{"formula": "Pb2CdSeTe2", "sg": "#156", "case": "(11-20)-oriented surface, 4.4 Å thick film", "xc": "DFT (PBEsol)", "surface energy σ [J/m^2]": 0.21}
{"formula": "Tl2ZnF4", "sg": "#139", "case": "(100)-oriented surface, 8.2 Å thick film", "xc": "PET-MAD-S 1.6 (machine-learned potential)", "surface energy σ [J/m^2]": 0.29}